DFT results

With DD-PBE0 on HSE06 geometries, we obtain for a Zn_Al-Si_Al pair in sapphire (Al₂O₃) (charge -1, spin 1/2, about C1 symmetry) (remark: this charge is never the stable one) a total net spin on aluminum atoms of 0.03 electrons, a total net spin on oxygen atoms of 0.45 electrons, a total net spin on silicon atoms of 0.52 electrons and a total net spin on zinc atoms of 0.00 electrons.